Calculated properties

| Formula | Space group | Method | Result |
|---|---|---|---|
| Cu₃Mn₃S₈ | R-3m, No. 166 | DFT (r2SCAN) | shear modulus G 34.0 GPa; Young's modulus (Y) 90.0 GPa; Poisson ratio (ν) 0.32; density 4.30 g/cm^3; bulk modulus B 85.4 GPa; elastic anisotropy index Aᵁ 0.74 |
| In₂IrMg₄Ni | P-6m2, No. 187 | DFT (r2SCAN) | mean Bader charge on magnesium atoms 1.49 e; mean Bader charge on nickel atoms -2.04 e; mean Bader charge on iridium atoms -3.21 e; mean Bader charge on indium atoms -0.36 e |
| Au₂K₂ORb₂ | Immm, No. 71 | DFT (r2SCAN) | distance to the convex hull 64 meV/atom; cohesive energy 2.46 eV per atom; density 4.84 g/cm^3; heat of formation with spin-orbit effects included -0.585 eV per atom |
| Ga₂Rh₃Ta | P4/mmm, No. 123 | DFT (r2SCAN) | partial DOS of Ta 5d states at EF per eV and Ta atom 0.75; partial DOS of Rh 4d states at EF per eV and Rh atom 0.27; partial DOS of Ga 4s states at EF per eV and Ga atom 0.010; partial DOS of Ga 4p states at EF per eV and Ga atom 0.078 |
| TiTaZn4 | Pmmm | DFT (r2SCAN) | Zn–Zn nearest-neighbor distance 2.42 Å; distance between the nearest titanium and zinc atoms 2.83 Å; distance between the nearest tantalum and zinc atoms 2.84 Å |
| CLa₆O₅ | C2/m, No. 12 | DFT (r2SCAN) | principal EFG component Vzz at the C site -0.13 ×10²¹ V/m²; asymmetry parameter of the electric field gradient at C 0.17 |
| Al₂Mg | Fd-3m, No. 227 | DFT (r2SCAN) | shear modulus G 35.7 GPa; Young's modulus (Y) 91.4 GPa; Poisson ratio (ν) 0.28; density 2.36 g/cm^3; bulk modulus B 69.3 GPa; elastic anisotropy index Aᵁ 0.12 |
| YScOsO6 | P-31c | DFT (r2SCAN) | cell volume per atom 12.7 Å3/atom |
| MnNaPaSe₄ | Imma, No. 74 | r²SCAN+rVV10 shifted to the HSE06 gap | calculated absorption threshold measured from the band-gap energy 0.05 eV; direct optical absorption onset E_onset at 10 μm⁻¹ 2.22 eV; α_direct at λ = 589 nm 2.1 per μm; ideal solar cell efficiency for a 0.5 μm thick absorber with direct absorption only 21.3 % |
| Fe₃GeTe₂ | P6₃/mmc, No. 194 | r²SCAN+rVV10 | Te 5s orbital occupancy per atom 1.9; occupied Te 5s band center relative to the Fermi level -11.44 eV; Te 5p orbital occupancy per atom 4.4; occupied Te 5p band center relative to the Fermi level -3.08 eV |
| AgGe₂LaNi | I-4m2, No. 119 | DFT (r2SCAN) | cell volume per atom 19.1 Å3/atom |
| Ba₂Ga₃GeIn₄ | P-4m2, No. 115 | DFT (r2SCAN) | partial DOS of Ba 5d states at EF per eV and Ba atom 0.15; partial DOS of In 5s states at EF per eV and In atom 0.032; partial DOS of In 5p states at EF per eV and In atom 0.14; partial DOS of Ga 4s states at EF per eV and Ga atom 0.030; partial DOS of Ga 4p states at EF per eV and Ga atom 0.22; partial DOS of Ge 4s states at EF per eV and Ge atom 0.072 |
| BiCuS₃Sr | Pnma, No. 62 | DFT (r2SCAN) | barycentre of the filled part of the S 3p band referenced to the valence band edge Ev -3.11 eV |
| Ag₃AuPt₃ | P6₃/m, No. 176 | DFT (r2SCAN) | density of states at the Fermi energy 0.42 per eV per atom |
| BaSiP2 | I-42d | r²SCAN+rVV10 shifted to the HSE06 gap | calculated absorption threshold measured from the band-gap energy 0.95 eV; direct optical absorption onset E_onset at 10 μm⁻¹ 2.98 eV; α_direct at λ = 589 nm 0.39 per μm; ideal solar cell efficiency for a 0.5 μm thick absorber with direct absorption only 11.4 % |
| Pt2Sc2O7 | Fd-3m | DFT (r2SCAN) | effective mass of electrons 1.10 m₀ |
| PdPtSc | P6₃/mmc, No. 194 | DFT (r2SCAN) | partial DOS of Sc 3d states at EF per eV and Sc atom 0.39; partial DOS of Pd 4d states at EF per eV and Pd atom 0.11; partial DOS of Pt 5d states at EF per eV and Pt atom 0.15 |
| AsCsF₄O | P2₁/c, No. 14 | DFT (r2SCAN) | O 2p orbital occupancy per atom 4.9; barycentre of the filled part of the O 2p band referenced to the valence band edge Ev -1.76 eV; F 2p orbital occupancy per atom 5.6; barycentre of the filled part of the F 2p band referenced to the valence band edge Ev -2.97 eV |
| Fe₂Fr₂K₄O₅ | C2/m, No. 12 | r²SCAN+U | effective electron mass in the b direction 0.42 m₀; effective mass of electrons at an angle of 6° to [101] 0.46 m₀; effective mass of electrons at an angle of 7° to [10−1] 0.66 m₀ |
| Cd₃Y | Fm-3m, No. 225 | DFT (r2SCAN) | shear modulus G 26.1 GPa; Young's modulus (Y) 69.1 GPa; Poisson ratio (ν) 0.32; density 7.81 g/cm^3; bulk modulus B 65.6 GPa; elastic anisotropy index Aᵁ 1.7 |
| MgSi | P2₁/m, No. 11 | DFT (r2SCAN) | Si 3p orbital occupancy per atom 3.6; occupied Si 3p band center relative to the Fermi level -3.47 eV |
| BrClGe | P-1, No. 2 | r²SCAN+rVV10 | effective mass of electrons 0.87 m₀ |
| Mg3ZrCo8 | P3m1 | DFT (r2SCAN) | heat of formation -0.07 eV per atom |
| Ni2RhPt3 | P4/mmm | DFT (r2SCAN) | plasma energy ħω_p 6.68 eV; root-mean-square Fermi velocity 4.88 ×10⁵ m/s; electrical resistivity times electron MFP 6.27 ×10⁻¹⁶ Ω m²; minimum plasma frequency 5.69 eV; maximum plasma energy ħω_p 7.13 eV; product of resistivity and electron mean free path along the most favourable axis 5.48 ×10⁻¹⁶ Ω m² |